CoCu5 in Pm; r²SCAN; V/N 11 A^3/atom
Ag12AlGa5 in P-62m; WC; average DOS within approximately ±0.4 eV of the Fermi level 0.308 states/eV per atom
Sr2ZnNBi in P21/m; r2SCAN+D3(BJ)-ATM; formation energy per atom -0.9 eV per atom
LuPdAl in P-62m, (10-10) surface plane, t_film = 18.6 Å; r2SCAN+rVV10; surface energy σ 1.9 J/m^2
MnPtSe4 in C2/m, 2D form, 1 ML; rev-vdW-DF2+U (remark: not the ground state); maximum spin magnetic moment on a single atom 3.846 μB
Ba2As in Fm-3m; WC; average DOS within approximately ±0.2 eV of the Fermi level 0.826 states/eV per atom; average Fermi velocity 3.485 10⁵ m/s
KCuS in Pnma, (001) surface plane, t_film = 6.2 Å; r²SCAN; surface energy σ 0.2 J/m^2
TaWMo4Al2 in R-3m, neutral Al-on-Mo antisite (8-fold site), 32-atom cell, from the pure elements; OFR2 (remark: doubtful: it includes the strain energy of another functional's geometry); E_form -0.7 eV